Simulation summary

- a Si dangling bond (backed by one Ge, one O and one Si) near the interface of HfO2/SiO2 on Si0.75Ge0.25(001) strained to Si, 0.6 Å into the Si0.75Ge0.25 from interface 1, the upper (001) face of Si0.75Ge0.25 against SiO2, total charge 0, reaction: Si• + H2O → Si-OH + H: LC-ωPBE (remark: one path at one site in one model; the released atom ends up bonded, not free; an end point may not be fully relaxed; the path dips below its end; the products have a lower arrangement; not checked against measurements) energy of the final state relative to the neutral dangling bond alone and H2O in the gas -0.06 eV
- C3≡Si• dangling bond near the SiO2/4H-SiC(1-100) interface, 0.2 Å into the 4H-SiC from interface 1, total charge 0, reaction: Si• + H2O → Si-OH + H: HISS (remark: one path at one site in one model; the products have a lower arrangement; not checked against measurements) energy of the final state relative to the neutral dangling bond alone and H2O in the gas 0.29 eV